r2SCAN gives potassium copper plutonium oxide (K4CuPu3O12) (#229) a magnetic moment on the copper atom of 0.12 μB.